Calculated properties

crystal  space group  system  functional  d_min(In–As) at peak stress (neighbor pairs of the unstrained lattice) [Å]  longest In-As distance at maximum stress among pairs that are neighbours in the undeformed lattice [Å]
InAs  F-43m  in hydrostatic tension  r2SCAN  3.02  3.02